{"compound": "aluminum tribromide (AlBr₃)", "system": "nanosheet", "method": "DFT (PBEsol)", "ionisation energy [eV]": 7.03}
{"compound": "InGaSb2", "space_group": "C222", "method": "PET-OMat-S (machine-learned potential)", "remark": "without LO-TO splitting", "top zone-centre optical mode [cm^-1]": 149}
{"compound": "Ti₂ZrBa₃O₉", "space_group": "Pmm2, #25", "system": "uniaxial strain ∥ [001]: +2%, transverse dimensions constant", "method": "DFT (PBEsol)", "electron band mass [m_e]": 0.72}
{"compound": "ordered Sn₀.₂Si₀.₈C", "space_group": "I4̄m2, #119", "system": "under biaxial strain of +0.75% in the (100) plane", "method": "DFT (PBE)", "remark": "doubtful", "hole effective mass m_h* harmonically averaged over directions [m_e]": 0.535}
{"compound": "Bi₂SnZn", "space_group": "R3m, #160", "method": "DFT (PBEsol)", "lattice constant a [Å]": 4.599, "c [Å]": 22.13, "crystal density [g/cc]": 7.402, "avg. NN distance r_NN [Å]": 2.772, "minimum distance from Zn to its nearest neighbors [Å]": 2.676, "distance from Zn to its farthest first-shell neighbor [Å]": 2.828}
{"compound": "soda ash (Na₂CO₃)", "space_group": "C2/m, #12", "system": "+1.5% biaxial strain in (001), no Poisson relaxation", "method": "DFT (PBEsol)", "electron band mass [m_e]": 0.61}
{"compound": "TaNb3O8", "space_group": "Cmmm", "system": "+1% biaxial strain in the (001) plane", "method": "DFT (PBEsol)", "near-Fermi-level density of states (DOS, window half-width ≈ 0.4 eV) [states/eV per atom]": 0.450, "avg. in-plane stress (+ = tension) [GPa]": 4.167}
{"compound": "Al₂CoRu", "space_group": "P4/mmm, #123", "method": "DFT (PBEsol)", "near-Fermi-level density of states (DOS, window half-width ≈ 0.2 eV) [states/eV per atom]": 0.558, "average band velocity magnitude at E_F [10⁵ m/s]": 3.947}